Calculated properties

| compound | system | method | remark | result |
|---|---|---|---|---|
| amorphous In-Ga-Zn-O (In:Ga:Zn = 3:2:1) | O atom (bonded to 2 In, 1 Ga and 1 Zn; 3.79 Å from the defect) at interstitial H (charge +1; as a hydroxyl; nearest metals Zn at 2.4 Å, In at 2.5 Å, Zn at 2.5 Å, Ga at 2.6 Å and Zn at 2.7 Å) | DFT-r2SCAN | such values missed their lab check; a learned potential made the glass | nuclear quadrupole coupling constant C_Q of ¹⁷O -3.02 MHz; asymmetry ηQ of the quadrupole coupling tensor 0.60 |
| amorphous In-Ga-Zn-O (In:Ga:Zn = 1:4:1) | O atom (bonded to 2 Ga and 1 Zn at 1.84 to 1.97 Å), pristine, quenched model 8 | r2SCAN with semicore states | such values missed their lab check; a learned potential made the glass; the sign means little, as η is near 1 | nuclear quadrupole coupling constant C_Q of ¹⁷O -4.80 MHz |